- TiTa [P4/nmm, #129]: SevenNet-l3i5 (machine-learned potential) energy of formation 0.0 eV/atom
- La2BiTe [R-3m]: r²SCAN energy of formation -1.6 eV/atom
- YCuAs$_2$ [I4/mmm, #139]: SevenNet-l3i5 (machine-learned potential) energy of formation -0.8 eV/atom
- Al$_2$In$_4$N$_4$SbP [Cm, #8]: HSE06 energy of formation -0.2 eV/atom
- Mg$_9$Si$_5$ [P6$_3$/m, #176]: LDA (remark: doubtful: it includes the strain energy of another functional's geometry) energy of formation -0.1 eV/atom
- Cd5S3Te2 [R3m]: PET-MAD-S 1.6 (machine-learned potential) energy of formation -0.7 eV/atom
- Pd$_4$Bi$_3$ [I4/mmm, #139]: PBEsol energy of formation -0.3 eV/atom
- MoNi$_2$Zn [P4/mmm, #123]: BEEF-vdW (remark: doubtful: it includes the strain energy of another functional's geometry) energy of formation -0.1 eV/atom
- silica [P2$_1$/c, #14]: PBEsol energy of formation -2.8 eV/atom; vs expt.: SiO2 (α): formation enthalpy -910.7 kJ/mol (single crystal, 298.15 K, calorimetry)
- MgTaVO6 [Cm]: HSE06 (remark: doubtful: it includes the strain energy of another functional's geometry) energy of formation -2.7 eV/atom
- AgIn$_8$ [I4/mmm, #139]: SevenNet-0 (machine-learned potential) energy of formation 0.0 eV/atom
- EuSeS [Cm]: SOGGA (remark: doubtful: it includes the strain energy of another functional's geometry) energy of formation -1.4 eV/atom
- La$_2$YO$_3$ [P-3m1, #164]: PBEsol energy of formation -3.0 eV/atom
- ScAuSnS$_4$ [Imma, #74]: HSE06 energy of formation -0.9 eV/atom
- Mn$_2$FePdCoNi [I4mm, #107]: r²SCAN energy of formation -0.2 eV/atom
- cesium silver bismuth chloride [I4/m, #87]: PET-OMAD-S (machine-learned potential) energy of formation -1.4 eV/atom